Relaxed structures from a DFT study of these cases:
- MoCl5 adsorbed on a full inhibitor layer of trimethoxy(phenyl)silane (bound by SiPh(OMe)3 + H* → SiC8H11O2* + CH4O; 1.8 per nm²) on amorphous Al2O3 with 7.2 OH per nm²
- the reaction O-[C8H11O2Si]* + MoCl5 → O-MoCl4* + [C8H11O2Si]Cl at a full inhibitor layer of trimethoxy(phenyl)silane (bound by SiPh(OMe)3 + H* → SiC8H11O2* + CH4O; 1.8 per nm²) on amorphous Al2O3 with 7.2 OH per nm²
- the reaction O-H* + MoCl5 → O-MoCl4* + HCl at a full inhibitor layer of trimethoxy(phenyl)silane (bound by SiPh(OMe)3 + H* → SiC8H11O2* + CH4O; 1.8 per nm²) on amorphous Al2O3 with 7.2 OH per nm²
- the reaction MoCl5 → MoCl4* + Cl* at a full inhibitor layer of trimethoxy(phenyl)silane (bound by SiPh(OMe)3 + H* → SiC8H11O2* + CH4O; 1.8 per nm²) on amorphous Al2O3 with 7.2 OH per nm²
- MoCl5 adsorbed on a full inhibitor layer of trimethoxy(phenyl)silane (bound by SiPh(OMe)3 + H* → SiC8H11O2* + CH4O; 1.8 per nm²), less one molecule per cell, on amorphous Al2O3 with 7.2 OH per nm²
- the reaction O-H* + MoCl5 → O-MoCl4* + HCl at a full inhibitor layer of trimethoxy(phenyl)silane (bound by SiPh(OMe)3 + H* → SiC8H11O2* + CH4O; 1.8 per nm²), less one molecule per cell, on amorphous Al2O3 with 7.2 OH per nm²
- the reaction O-[C8H11O2Si]* + MoCl5 → O-MoCl4* + [C8H11O2Si]Cl at a full inhibitor layer of trimethoxy(phenyl)silane (bound by SiPh(OMe)3 + H* → SiC8H11O2* + CH4O; 1.8 per nm²), less one molecule per cell, on amorphous Al2O3 with 7.2 OH per nm²

They can include metastable forms and reference structures, such as a clean host or a free molecule. Learned potentials proposed many of the starting structures, and made any amorphous part.

A slab (Al36C16Cl5H34MoO65Si2, net moment 1 μB), relaxed in r2SCAN+rVV10 with the first 52 atoms held:
159
Lattice="10.3634 0 0 -0.0736 10.699 0 0 0 30" pbc="T T F"
H 0.559 4.656 6
H 9.607 0.713 6.199
H 5.632 10.403 6.731
O 0.467 5.129 6.829
O 9.748 10.666 6.761
H 9.216 6.821 7.071
O 5.081 10.394 7.52
H 5.85 3.325 7.611
H 1.074 0.032 7.696
O 8.667 6.339 7.703
O 9.895 2.857 7.856
O 7.309 9.059 7.923
O 7.394 1.112 8.008
O 5.21 2.731 8.013
O 2.407 3.369 8.13
Al 9.449 4.684 8.081
Al 1.776 5.05 8.104
O 2.843 6.349 8.106
Al 8.641 10.293 8.097
O 1.708 0.529 8.281
Al 1.059 2.227 8.485
Al 5.694 1.061 8.626
O 7.882 4.029 8.639
O 9.609 8.793 8.656
Al 8.473 2.212 8.85
Al 5.698 9.097 8.78
Al 8.071 7.672 8.858
O 3.776 9.044 9.201
Al 3.864 3.176 9.336
O 0.419 4.942 9.326
O 9.387 0.712 9.424
Al 3.141 7.388 9.432
O 4.031 1.361 9.509
O 6.329 7.542 9.528
Al 2.936 10.63 9.5
O 5.972 10.427 9.972
Al 6.879 4.149 10.114
O 0.801 2.328 10.245
O 5.134 4.168 10.174
Al 10.305 8.272 10.16
O 1.593 7.613 10.329
O 9.011 7.104 10.36
O 7.605 2.534 10.503
O 2.728 4.054 10.619
Al 0.226 0.58 10.739
O 4.096 6.629 10.674
Al 0.954 4.024 10.781
O 1.936 10.629 10.955
O 7.274 5.504 11.122
Al 5.875 6.843 11.183
O 9.971 9.604 11.252
Al 4.009 4.947 11.604
Al 5.892 10.109 11.636
Al 8.885 5.936 11.712
O 10.053 4.546 11.956
Al 8.017 1.814 12.083
Al 1.988 7.274 12.088
O 9.745 1.322 12.225
O 6.386 8.438 12.184
O 4.385 10.525 12.477
O 6.883 0.556 12.564
O 2.47 5.649 12.556
O 5.235 5.97 12.616
O 0.273 7.441 12.688
Al 2.553 10.385 12.695
O 4.516 3.567 12.757
Al 10.088 9.136 12.9
O 2.736 8.527 13.081
O 7.643 3.108 13.189
O 2.302 1.424 13.325
O 8.613 5.942 13.523
O 0.878 10.223 13.545
Al 0.402 1.205 13.726
Al 3.494 2.585 13.811
Al 6.015 3.326 13.774
Al 9.667 4.371 13.813
Al 7.066 8.48 13.868
Al 5.35 0.235 14.01
O 8.818 8.658 13.991
Al 2.273 5.354 14.296
Al 5.14 6.127 14.32
O 0.292 2.91 14.38
O 5.061 1.905 14.474
O 0.555 5.516 14.521
Al 9.985 7.059 14.486
H 1.239 3.251 14.671
O 6.598 9.968 14.741
O 2.624 3.735 14.78
O 6.491 7.134 14.813
O 6.047 4.7 14.903
O 3.502 6.549 14.861
O 3.882 9.984 14.878
O 9.427 0.908 14.978
Al 2.872 8.309 14.961
Al 7.637 5.638 15.154
O 8.654 4.139 15.335
O 1.024 8.043 15.256
Al 8.029 10.605 15.615
H 3.939 10.131 15.835
Al 9.064 2.492 15.852
O 8.881 6.756 15.942
O 7.488 1.528 16.219
H 0.827 8.314 16.176
H 8.596 7.584 16.388
H 2.505 0.86 16.535
O 3.225 8.447 16.712
H 0.542 5.06 16.812
O 8.4 9.385 16.782
H 3.155 3.179 16.943
H 6.884 1.665 16.953
O 9.777 2.609 17.431
H 5.27 5.52 17.385
C 3.001 1.109 17.473
H 6.929 3.729 17.475
H 2.179 5.187 17.489
C 3.351 2.436 17.706
C 1.115 5.31 17.707
H 8.524 9.61 17.704
C 6.199 5.679 17.924
C 7.152 4.665 17.974
H 0.919 6.357 17.954
O 1.073 8.87 18.003
Si 2.721 9.025 18.106
C 3.252 0.105 18.422
C 6.423 6.883 18.585
H 5.677 7.669 18.551
Si 9.756 3.605 18.677
C 8.357 4.832 18.668
O 0.772 4.472 18.813
H -0.067 10.421 18.79
C 3.927 2.793 18.919
H 3.445 6.234 19.047
C 0.272 9.412 19.048
H 4.193 3.826 19.117
H 9.774 8.761 19.204
C 8.562 6.053 19.322
C 7.603 7.06 19.295
Cl 7.329 1.177 19.405
O 3.305 8.274 19.429
H 1.307 1.993 19.506
C 3.828 0.495 19.64
C 3.124 6.927 19.829
H 7.769 7.985 19.837
C 4.146 1.825 19.893
H 9.484 6.213 19.873
H 0.827 9.467 19.988
O 9.8 2.69 20.125
H 2.077 6.721 20.068
C 0.805 2.254 20.436
H 3.954 10.444 20.397
H 3.733 6.756 20.718
H 4.576 2.105 20.847
H 1.33 3.071 20.926
H 0.745 1.385 21.081
Cl 6.928 3.864 21.284
Mo 8.138 1.913 21.453
Cl 9.134 10.54 21.638
Cl 6.465 1.055 22.712
Cl 9.462 2.783 23.073

A slab (Al36C16H34O65Si2), relaxed in r2SCAN+rVV10 with the first 52 atoms held:
153
Lattice="10.3634 0 0 -0.0736 10.699 0 0 0 30" pbc="T T F"
H 0.559 4.656 6
H 9.607 0.713 6.199
H 5.632 10.403 6.731
O 0.467 5.129 6.829
O 9.748 10.666 6.761
H 9.216 6.821 7.071
O 5.081 10.394 7.52
H 5.85 3.325 7.611
H 1.074 0.032 7.696
O 8.667 6.339 7.703
O 9.895 2.857 7.856
O 7.309 9.059 7.923
O 7.394 1.112 8.008
O 5.21 2.731 8.013
O 2.407 3.369 8.13
Al 9.449 4.684 8.081
Al 1.776 5.05 8.104
O 2.843 6.349 8.106
Al 8.641 10.293 8.097
O 1.708 0.529 8.281
Al 1.059 2.227 8.485
Al 5.694 1.061 8.626
O 7.882 4.029 8.639
O 9.609 8.793 8.656
Al 8.473 2.212 8.85
Al 5.698 9.097 8.78
Al 8.071 7.672 8.858
O 3.776 9.044 9.201
Al 3.864 3.176 9.336
O 0.419 4.942 9.326
O 9.387 0.712 9.424
Al 3.141 7.388 9.432
O 4.031 1.361 9.509
O 6.329 7.542 9.528
Al 2.936 10.63 9.5
O 5.972 10.427 9.972
Al 6.879 4.149 10.114
O 0.801 2.328 10.245
O 5.134 4.168 10.174
Al 10.305 8.272 10.16
O 1.593 7.613 10.329
O 9.011 7.104 10.36
O 7.605 2.534 10.503
O 2.728 4.054 10.619
Al 0.226 0.58 10.739
O 4.096 6.629 10.674
Al 0.954 4.024 10.781
O 1.936 10.629 10.955
O 7.274 5.504 11.122
Al 5.875 6.843 11.183
O 9.971 9.604 11.252
Al 4.009 4.947 11.604
Al 5.885 10.118 11.64
Al 8.89 5.934 11.698
O 10.049 4.543 11.947
Al 8.014 1.815 12.089
Al 1.991 7.266 12.082
O 9.741 1.323 12.215
O 6.367 8.45 12.197
O 4.387 10.53 12.499
O 6.885 0.55 12.581
O 2.475 5.647 12.564
O 5.237 5.969 12.619
O 0.27 7.419 12.657
Al 2.552 10.393 12.693
O 4.514 3.567 12.77
Al 10.094 9.121 12.893
O 2.726 8.532 13.07
O 7.64 3.119 13.189
O 2.307 1.421 13.335
O 8.601 5.92 13.507
O 0.875 10.221 13.537
Al 0.395 1.201 13.716
Al 3.493 2.586 13.834
Al 6.013 3.333 13.784
Al 9.657 4.354 13.8
Al 7.062 8.509 13.88
O 8.81 8.6 13.935
Al 5.356 0.233 14.037
O 0.291 2.913 14.335
Al 2.261 5.355 14.309
Al 5.126 6.141 14.323
Al 9.953 7.036 14.441
O 5.075 1.907 14.489
O 0.537 5.506 14.512
H 1.225 3.251 14.66
O 2.622 3.74 14.795
O 6.484 7.147 14.812
O 6.623 9.994 14.802
O 9.408 0.919 14.945
O 6.042 4.715 14.919
O 3.49 6.569 14.862
Al 2.833 8.322 14.94
O 3.886 9.967 14.907
Al 7.635 5.631 15.1
O 0.97 8.035 15.186
O 8.653 4.143 15.354
Al 8.042 10.659 15.683
Al 9.158 2.513 15.859
O 8.854 6.753 15.932
H 3.875 10.182 15.853
H 0.81 8.241 16.121
H 8.577 7.615 16.319
O 7.62 1.569 16.387
O 2.984 8.45 16.705
O 8.544 9.403 16.767
H 2.152 1.178 17.036
H 6.922 1.784 17.017
H 3.502 3.223 17.049
H 0.694 5.286 16.965
O 10.232 2.558 17.197
H 9.406 9.527 17.183
H 2.379 5.585 17.441
C 3.099 1.184 17.572
C 3.854 2.352 17.587
C 1.368 5.399 17.819
H 8.891 5.496 17.972
Si 2.582 9.088 18.102
O 0.931 9.206 18.121
C 3.518 0.036 18.264
C 5.047 2.4 18.305
H 5.625 3.319 18.344
H 4.339 6.923 18.334
H 1.058 6.273 18.403
O 1.391 4.241 18.639
Si 0.187 3.131 18.655
C 8.433 5.027 18.837
H 6.875 6.502 18.94
C 4.725 0.106 18.974
C 5.482 1.274 19.001
H 9.591 8.832 19.216
C 3.974 7.115 19.348
C 9.003 3.87 19.391
C 7.288 5.599 19.38
O 3.01 8.152 19.367
C 0.203 9.298 19.361
H 4.997 9.938 19.526
H 6.403 1.316 19.573
O 0.715 1.919 19.611
H 0.074 10.348 19.628
H 3.527 6.196 19.737
H 4.819 7.395 19.983
H 0.731 8.766 20.155
H 2.601 2.487 20.271
C 8.377 3.308 20.51
C 6.681 5.019 20.49
C 1.67 2.061 20.651
H 5.788 5.457 20.919
H 8.801 2.416 20.961
H 1.875 1.068 21.056
C 7.228 3.872 21.054
H 1.287 2.699 21.455
H 6.757 3.417 21.918

A slab (Al36C16H34O65Si2), relaxed in r2SCAN+rVV10 with the first 52 atoms held:
153
Lattice="10.3634 0 0 -0.0736 10.699 0 0 0 30" pbc="T T F"
H 0.559 4.656 6
H 9.607 0.713 6.199
H 5.632 10.403 6.731
O 0.467 5.129 6.829
O 9.748 10.666 6.761
H 9.216 6.821 7.071
O 5.081 10.394 7.52
H 5.85 3.325 7.611
H 1.074 0.032 7.696
O 8.667 6.339 7.703
O 9.895 2.857 7.856
O 7.309 9.059 7.923
O 7.394 1.112 8.008
O 5.21 2.731 8.013
O 2.407 3.369 8.13
Al 9.449 4.684 8.081
Al 1.776 5.05 8.104
O 2.843 6.349 8.106
Al 8.641 10.293 8.097
O 1.708 0.529 8.281
Al 1.059 2.227 8.485
Al 5.694 1.061 8.626
O 7.882 4.029 8.639
O 9.609 8.793 8.656
Al 8.473 2.212 8.85
Al 5.698 9.097 8.78
Al 8.071 7.672 8.858
O 3.776 9.044 9.201
Al 3.864 3.176 9.336
O 0.419 4.942 9.326
O 9.387 0.712 9.424
Al 3.141 7.388 9.432
O 4.031 1.361 9.509
O 6.329 7.542 9.528
Al 2.936 10.63 9.5
O 5.972 10.427 9.972
Al 6.879 4.149 10.114
O 0.801 2.328 10.245
O 5.134 4.168 10.174
Al 10.305 8.272 10.16
O 1.593 7.613 10.329
O 9.011 7.104 10.36
O 7.605 2.534 10.503
O 2.728 4.054 10.619
Al 0.226 0.58 10.739
O 4.096 6.629 10.674
Al 0.954 4.024 10.781
O 1.936 10.629 10.955
O 7.274 5.504 11.122
Al 5.875 6.843 11.183
O 9.971 9.604 11.252
Al 4.009 4.947 11.604
Al 5.886 10.115 11.642
Al 8.885 5.936 11.704
O 10.045 4.542 11.946
Al 8.014 1.81 12.085
Al 1.993 7.274 12.083
O 9.743 1.319 12.23
O 6.372 8.444 12.193
O 2.472 5.65 12.549
O 4.389 10.525 12.507
O 6.891 0.544 12.579
O 5.238 5.964 12.613
O 0.275 7.435 12.665
Al 2.55 10.39 12.699
O 4.514 3.562 12.767
Al 10.093 9.132 12.894
O 2.735 8.531 13.08
O 7.637 3.109 13.182
O 2.306 1.421 13.338
O 8.603 5.937 13.511
O 0.875 10.224 13.544
Al 0.401 1.206 13.734
Al 3.495 2.584 13.833
Al 6.014 3.328 13.778
Al 9.654 4.362 13.797
Al 7.066 8.496 13.876
Al 5.35 0.225 14.045
O 8.814 8.63 13.95
Al 2.265 5.356 14.288
Al 5.138 6.131 14.316
O 0.291 2.916 14.364
Al 9.96 7.045 14.442
O 5.07 1.902 14.495
O 0.544 5.512 14.495
H 1.24 3.261 14.657
O 2.612 3.741 14.778
O 3.499 6.552 14.849
O 6.485 7.143 14.813
O 6.617 9.979 14.794
O 6.043 4.705 14.909
O 3.869 9.97 14.925
O 9.447 0.922 15.012
Al 2.854 8.303 14.955
Al 7.634 5.641 15.152
O 0.994 8.036 15.203
O 8.646 4.144 15.32
Al 8.043 10.64 15.668
Al 9.11 2.527 15.874
O 8.884 6.761 15.923
H 3.857 10.21 15.865
H 0.832 8.226 16.14
O 7.544 1.554 16.304
H 8.593 7.589 16.361
H 0.766 5.168 16.742
O 3.055 8.354 16.728
O 8.496 9.418 16.808
H 6.804 1.734 16.893
H 1.778 0.967 17.156
H 2.642 3.259 17.196
H 9.332 9.517 17.273
O 9.924 2.715 17.384
H 5.454 5.633 17.395
H 7.104 3.82 17.494
H 2.342 5.505 17.502
C 2.757 1.158 17.592
C 3.233 2.462 17.622
C 1.26 5.47 17.668
C 6.385 5.779 17.934
H 0.918 6.48 17.916
C 7.328 4.753 17.999
Si 2.731 9.078 18.102
C 3.492 0.103 18.152
C 4.459 2.733 18.216
O 1.072 9.151 18.182
H 4.816 3.753 18.274
H 5.897 7.791 18.512
C 6.626 6.991 18.573
C 4.739 0.395 18.725
Si 9.96 3.679 18.67
O 0.977 4.572 18.733
C 8.541 4.909 18.682
C 5.219 1.701 18.761
H 0.108 0.052 19.012
H 6.165 1.921 19.247
H 5.245 10.297 19.178
C 8.747 6.132 19.333
H 3.628 6.318 19.257
C 7.805 7.156 19.286
C 0.444 9.779 19.305
O 3.358 8.373 19.429
H 9.998 9.137 19.657
H 7.995 8.094 19.794
H 9.674 6.292 19.877
C 3.147 7.053 19.908
H 2.083 6.813 19.975
H 1.494 1.97 20.112
O 9.95 2.826 20.059
H 1.15 9.932 20.126
C 0.763 2.456 20.766
H 3.59 6.983 20.902
H 1.236 3.332 21.216
H 0.475 1.761 21.556

A slab (Al36C16Cl5H34MoO65Si2, net moment 1 μB), relaxed in r2SCAN+rVV10 with the first 52 atoms held:
159
Lattice="10.3634 0 0 -0.0736 10.699 0 0 0 30" pbc="T T F"
H 0.559 4.656 6
H 9.607 0.713 6.199
H 5.632 10.403 6.731
O 0.467 5.129 6.829
O 9.748 10.666 6.761
H 9.216 6.821 7.071
O 5.081 10.394 7.52
H 5.85 3.325 7.611
H 1.074 0.032 7.696
O 8.667 6.339 7.703
O 9.895 2.857 7.856
O 7.309 9.059 7.923
O 7.394 1.112 8.008
O 5.21 2.731 8.013
O 2.407 3.369 8.13
Al 9.449 4.684 8.081
Al 1.776 5.05 8.104
O 2.843 6.349 8.106
Al 8.641 10.293 8.097
O 1.708 0.529 8.281
Al 1.059 2.227 8.485
Al 5.694 1.061 8.626
O 7.882 4.029 8.639
O 9.609 8.793 8.656
Al 8.473 2.212 8.85
Al 5.698 9.097 8.78
Al 8.071 7.672 8.858
O 3.776 9.044 9.201
Al 3.864 3.176 9.336
O 0.419 4.942 9.326
O 9.387 0.712 9.424
Al 3.141 7.388 9.432
O 4.031 1.361 9.509
O 6.329 7.542 9.528
Al 2.936 10.63 9.5
O 5.972 10.427 9.972
Al 6.879 4.149 10.114
O 0.801 2.328 10.245
O 5.134 4.168 10.174
Al 10.305 8.272 10.16
O 1.593 7.613 10.329
O 9.011 7.104 10.36
O 7.605 2.534 10.503
O 2.728 4.054 10.619
Al 0.226 0.58 10.739
O 4.096 6.629 10.674
Al 0.954 4.024 10.781
O 1.936 10.629 10.955
O 7.274 5.504 11.122
Al 5.875 6.843 11.183
O 9.971 9.604 11.252
Al 4.009 4.947 11.604
Al 5.897 10.115 11.634
Al 8.892 5.931 11.711
O 10.025 4.514 11.939
Al 8.031 1.82 12.084
Al 1.997 7.263 12.066
O 9.746 1.307 12.244
O 6.389 8.456 12.196
O 4.395 10.532 12.479
O 6.875 0.576 12.574
O 2.487 5.653 12.555
O 5.226 5.983 12.623
O 0.259 7.395 12.613
O 4.548 3.554 12.733
Al 2.559 10.395 12.684
Al 10.11 9.101 12.896
O 2.726 8.536 13.049
O 7.711 3.131 13.209
O 2.31 1.413 13.348
O 8.577 5.907 13.523
O 0.881 10.208 13.551
Al 0.387 1.174 13.758
Al 3.515 2.585 13.795
Al 6.044 3.35 13.766
Al 9.541 4.304 13.806
Al 7.095 8.487 13.875
Al 5.393 0.243 13.999
O 8.839 8.585 13.963
Al 2.254 5.355 14.288
Al 5.139 6.152 14.331
O 0.246 2.877 14.401
Al 9.945 6.967 14.373
O 5.103 1.91 14.46
O 0.525 5.438 14.459
H 1.177 3.245 14.651
O 2.637 3.738 14.746
O 6.504 7.153 14.816
O 6.665 10 14.774
O 6.022 4.705 14.899
O 3.484 6.59 14.881
Al 2.816 8.336 14.922
O 3.928 9.947 14.875
O 9.435 0.864 15.064
O 0.969 7.981 15.093
Al 7.585 5.632 15.331
O 8.62 4.109 15.426
Al 8.009 10.649 15.743
H 3.875 10.23 15.8
Al 9.161 2.498 15.947
O 8.997 6.707 15.918
H 0.763 8.302 15.98
O 7.593 1.548 16.44
H 2.549 1.402 16.468
H 9.469 6.238 16.619
H 3.932 3.417 16.657
H 1.449 4.682 16.651
O 2.777 8.623 16.699
H 6.886 1.8 17.045
O 8.414 9.441 17.001
C 3.307 1.452 17.248
H 9.368 9.429 17.214
H 1.443 6.347 17.297
C 4.076 2.608 17.361
O 10.114 2.57 17.384
Cl 5.596 8.941 17.396
C 1.454 5.286 17.559
Cl 6.79 5.974 17.605
O 0.804 9.838 17.878
Si 2.426 9.485 17.992
C 3.456 0.388 18.144
H 2.377 5.077 18.104
C 5.003 2.732 18.389
O 0.304 4.994 18.354
H 5.587 3.642 18.489
Mo 7.324 8.285 18.624
H 9.865 0.433 18.696
Si 0.095 3.394 18.713
H 3.48 6.85 19.038
Cl 9.395 7.525 19.035
C 0.306 10.574 19.011
C 4.39 0.544 19.185
C 5.15 1.702 19.313
O 1.518 2.827 19.299
H 1.13 0.588 19.359
O 2.731 8.748 19.409
H 7.995 4.946 19.561
H 1.825 6.898 19.7
C 2.81 7.372 19.728
H 0.045 9.889 19.821
Cl 7.473 10.223 19.795
H 4.437 10.443 19.907
H 5.848 1.808 20.134
C 9.212 3.253 20.09
H 2.878 4.172 20.097
C 8.134 4.129 20.257
C 2.157 3.413 20.421
Cl 6.263 7.365 20.406
H 3.211 7.285 20.739
H 10.206 1.548 20.962
C 9.364 2.228 21.036
H 2.704 2.632 20.953
H 1.441 3.877 21.108
C 7.231 3.975 21.303
H 6.402 4.666 21.402
C 8.467 2.069 22.085
C 7.394 2.942 22.219
H 8.607 1.265 22.798
H 6.691 2.821 23.035

A slab (Al36C16Cl5H34MoO65Si2, net moment 1 μB), relaxed in r2SCAN+rVV10 with the first 52 atoms held:
159
Lattice="10.3634 0 0 -0.0736 10.699 0 0 0 30" pbc="T T F"
H 0.559 4.656 6
H 9.607 0.713 6.199
H 5.632 10.403 6.731
O 0.467 5.129 6.829
O 9.748 10.666 6.761
H 9.216 6.821 7.071
O 5.081 10.394 7.52
H 5.85 3.325 7.611
H 1.074 0.032 7.696
O 8.667 6.339 7.703
O 9.895 2.857 7.856
O 7.309 9.059 7.923
O 7.394 1.112 8.008
O 5.21 2.731 8.013
O 2.407 3.369 8.13
Al 9.449 4.684 8.081
Al 1.776 5.05 8.104
O 2.843 6.349 8.106
Al 8.641 10.293 8.097
O 1.708 0.529 8.281
Al 1.059 2.227 8.485
Al 5.694 1.061 8.626
O 7.882 4.029 8.639
O 9.609 8.793 8.656
Al 8.473 2.212 8.85
Al 5.698 9.097 8.78
Al 8.071 7.672 8.858
O 3.776 9.044 9.201
Al 3.864 3.176 9.336
O 0.419 4.942 9.326
O 9.387 0.712 9.424
Al 3.141 7.388 9.432
O 4.031 1.361 9.509
O 6.329 7.542 9.528
Al 2.936 10.63 9.5
O 5.972 10.427 9.972
Al 6.879 4.149 10.114
O 0.801 2.328 10.245
O 5.134 4.168 10.174
Al 10.305 8.272 10.16
O 1.593 7.613 10.329
O 9.011 7.104 10.36
O 7.605 2.534 10.503
O 2.728 4.054 10.619
Al 0.226 0.58 10.739
O 4.096 6.629 10.674
Al 0.954 4.024 10.781
O 1.936 10.629 10.955
O 7.274 5.504 11.122
Al 5.875 6.843 11.183
O 9.971 9.604 11.252
Al 4.009 4.947 11.604
Al 5.894 10.109 11.633
Al 8.892 5.93 11.706
O 10.035 4.519 11.942
Al 8.024 1.816 12.084
Al 2.002 7.262 12.067
O 9.743 1.31 12.244
O 6.388 8.45 12.198
O 4.395 10.54 12.475
O 6.878 0.561 12.578
O 2.498 5.656 12.571
O 5.232 5.986 12.627
O 0.266 7.399 12.61
O 4.538 3.56 12.739
Al 2.562 10.405 12.678
Al 10.117 9.105 12.895
O 2.727 8.547 13.039
O 7.684 3.121 13.198
O 2.313 1.421 13.352
O 8.591 5.917 13.511
O 0.884 10.218 13.548
Al 0.39 1.183 13.756
Al 3.514 2.593 13.808
Al 6.036 3.359 13.766
Al 9.577 4.327 13.807
Al 7.099 8.48 13.875
Al 5.406 0.246 13.991
O 8.843 8.595 13.964
Al 2.272 5.36 14.311
Al 5.148 6.161 14.334
O 0.257 2.885 14.396
Al 9.951 6.974 14.366
O 5.101 1.91 14.461
O 0.544 5.449 14.472
H 1.177 3.249 14.674
O 2.659 3.746 14.784
O 6.519 7.149 14.834
O 6.661 9.983 14.777
O 6.019 4.711 14.91
O 3.498 6.618 14.887
Al 2.818 8.36 14.906
O 3.963 9.932 14.871
O 9.429 0.871 15.059
O 0.972 7.996 15.073
Al 7.599 5.637 15.335
O 8.61 4.112 15.384
Al 8.007 10.636 15.728
H 3.941 10.168 15.81
Al 9.096 2.499 15.914
O 9.031 6.694 15.914
H 0.746 8.342 15.944
O 7.539 1.539 16.378
H 2.708 1.428 16.467
H 9.554 6.164 16.547
H 4.195 3.364 16.712
O 2.732 8.711 16.678
H 6.793 1.796 16.932
H 2.331 4.951 16.978
O 8.438 9.459 17.006
H 1.682 6.609 17.119
H 9.39 9.522 17.231
C 3.435 1.437 17.277
C 4.262 2.549 17.421
O 9.938 2.618 17.41
Cl 5.643 8.81 17.492
C 1.723 5.627 17.585
O 0.394 5.132 17.727
Cl 6.959 5.87 17.662
O 0.767 10.054 17.84
Si 2.339 9.546 17.972
C 3.482 0.368 18.179
C 5.154 2.619 18.486
Si 0.133 3.674 18.462
H 5.781 3.495 18.617
H 2.208 5.732 18.558
Mo 7.468 8.192 18.633
H 9.817 0.593 18.716
Cl 9.595 7.592 18.948
C 0.36 0.069 19
O 1.573 3.133 19.013
H 3.854 7.255 19.043
C 4.383 0.467 19.251
H 1.095 0.81 19.318
O 2.352 8.671 19.349
C 5.203 1.575 19.405
H 8.06 2.31 19.626
C 3.322 7.772 19.846
H 0.086 10.067 19.813
C 9.399 3.963 19.935
Cl 7.522 10.118 19.855
H 4.363 10.369 19.984
H 2.896 4.179 20.211
H 5.87 1.629 20.253
C 8.335 3.128 20.286
C 2.213 3.324 20.255
H 2.802 2.433 20.478
H 2.817 7.028 20.469
Cl 6.62 7.157 20.465
H 4.054 8.293 20.468
H 0.213 5.645 20.596
C 9.735 4.997 20.822
H 1.494 3.486 21.064
C 7.633 3.323 21.472
H 6.818 2.662 21.743
C 9.026 5.209 21.997
C 7.971 4.365 22.325
H 9.298 6.025 22.656
H 7.415 4.52 23.242

A slab (Al36C16H34O65Si2), relaxed in r2SCAN+rVV10 with the first 52 atoms held:
153
Lattice="10.3634 0 0 -0.0736 10.699 0 0 0 30" pbc="T T F"
H 0.559 4.656 6
H 9.607 0.713 6.199
H 5.632 10.403 6.731
O 0.467 5.129 6.829
O 9.748 10.666 6.761
H 9.216 6.821 7.071
O 5.081 10.394 7.52
H 5.85 3.325 7.611
H 1.074 0.032 7.696
O 8.667 6.339 7.703
O 9.895 2.857 7.856
O 7.309 9.059 7.923
O 7.394 1.112 8.008
O 5.21 2.731 8.013
O 2.407 3.369 8.13
Al 9.449 4.684 8.081
Al 1.776 5.05 8.104
O 2.843 6.349 8.106
Al 8.641 10.293 8.097
O 1.708 0.529 8.281
Al 1.059 2.227 8.485
Al 5.694 1.061 8.626
O 7.882 4.029 8.639
O 9.609 8.793 8.656
Al 8.473 2.212 8.85
Al 5.698 9.097 8.78
Al 8.071 7.672 8.858
O 3.776 9.044 9.201
Al 3.864 3.176 9.336
O 0.419 4.942 9.326
O 9.387 0.712 9.424
Al 3.141 7.388 9.432
O 4.031 1.361 9.509
O 6.329 7.542 9.528
Al 2.936 10.63 9.5
O 5.972 10.427 9.972
Al 6.879 4.149 10.114
O 0.801 2.328 10.245
O 5.134 4.168 10.174
Al 10.305 8.272 10.16
O 1.593 7.613 10.329
O 9.011 7.104 10.36
O 7.605 2.534 10.503
O 2.728 4.054 10.619
Al 0.226 0.58 10.739
O 4.096 6.629 10.674
Al 0.954 4.024 10.781
O 1.936 10.629 10.955
O 7.274 5.504 11.122
Al 5.875 6.843 11.183
O 9.971 9.604 11.252
Al 4.009 4.947 11.604
Al 5.888 10.112 11.638
Al 8.89 5.935 11.699
O 10.057 4.548 11.956
Al 8.008 1.816 12.087
Al 1.99 7.272 12.084
O 9.738 1.325 12.221
O 6.382 8.442 12.192
O 4.382 10.522 12.486
O 6.883 0.552 12.565
O 2.469 5.646 12.555
O 5.237 5.971 12.62
O 0.27 7.429 12.665
Al 2.547 10.39 12.697
O 4.501 3.572 12.77
Al 10.088 9.126 12.899
O 2.729 8.529 13.078
O 7.616 3.117 13.177
O 2.294 1.425 13.326
O 8.617 5.941 13.506
O 0.87 10.224 13.537
Al 0.386 1.201 13.727
Al 3.484 2.581 13.825
Al 5.999 3.326 13.782
Al 9.688 4.378 13.809
Al 7.068 8.504 13.878
Al 5.338 0.231 14.024
O 8.823 8.602 13.983
Al 2.276 5.354 14.296
Al 5.133 6.142 14.325
O 0.289 2.916 14.361
O 5.056 1.903 14.48
O 0.559 5.53 14.532
Al 9.969 7.064 14.461
H 1.239 3.249 14.669
O 2.612 3.733 14.791
O 6.514 7.131 14.807
O 6.599 9.986 14.758
O 6.035 4.709 14.916
O 3.493 6.563 14.85
O 3.85 9.996 14.895
O 9.415 0.909 14.975
Al 2.841 8.32 14.957
Al 7.633 5.621 15.072
O 0.97 8.078 15.22
O 8.639 4.141 15.317
Al 8.002 10.654 15.687
Al 9.093 2.507 15.834
H 3.862 10.223 15.838
O 8.891 6.688 15.966
H 0.727 8.544 16.044
O 7.532 1.594 16.265
H 9.435 6.191 16.615
O 3.101 8.397 16.713
H 8.414 8.612 16.783
H 6.825 1.802 16.889
H 1.876 4.67 16.892
O 8.389 9.561 16.932
H 2.192 1.343 17.191
H 3.584 3.37 17.244
H 1.708 6.429 17.152
O 9.96 2.701 17.319
C 3.188 1.294 17.624
C 1.548 5.445 17.589
C 3.96 2.451 17.673
O 1.034 9.461 17.815
O 0.154 5.296 17.891
Si 2.643 9.188 18.015
C 3.668 0.084 18.146
H 7.951 6.048 18.147
H 10.338 0.425 18.297
C 5.217 2.423 18.267
H 5.809 3.331 18.326
Si 9.996 3.824 18.456
H 2.148 5.367 18.5
C 4.948 0.072 18.72
C 5.711 1.23 18.793
C 0.297 10.23 18.777
C 7.615 5.383 18.934
H 9.831 9.631 19.15
H 5.272 9.848 19.127
H 6.693 1.204 19.252
C 8.373 4.251 19.271
H 5.878 6.585 19.337
O 2.939 8.378 19.403
O 0.68 3.258 19.578
C 6.449 5.707 19.62
H 1.101 7.406 19.632
H 0.943 10.536 19.607
C 1.996 7.685 20.197
C 7.921 3.465 20.34
H 8.493 2.591 20.639
H 2.464 6.776 20.581
C 1.026 3.995 20.738
C 6.024 4.909 20.676
H 0.708 5.041 20.676
H 2.112 3.964 20.861
C 6.763 3.789 21.038
H 1.694 8.305 21.046
H 5.12 5.163 21.219
H 0.559 3.547 21.619
H 6.433 3.164 21.86
